According to r²SCAN, V15Al (space group Pm-3m) has a rigidity modulus of 52.2 GPa, a tensile modulus of 141 GPa, a Poisson's ratio ν of 0.35, a theoretical density of 6.07 g/cm³, an incompressibility K of 156 GPa and a universal elastic anisotropy index of 0.53.
According to r²SCAN, FePd2 (space group Immm) has a rigidity modulus of 44.6 GPa, a tensile modulus of 123 GPa, a Poisson's ratio ν of 0.38, a theoretical density of 10.5 g/cm³, an incompressibility K of 169 GPa and a universal elastic anisotropy index of 7.2.